Simulation summary

Within r²SCAN, Cu3Ru4O12 (Im-3) (remark: metallic, and in good metals electrons carry most of the heat) is found to have a K/μ of 2.21, a compressional wave velocity of 7.65 km/s, a transverse sound velocity of 4.06 km/s, an average speed of sound of 4.54 km/s, a Debye characteristic temperature of 619 K and a κ_min of 1.8 W m-1 K-1.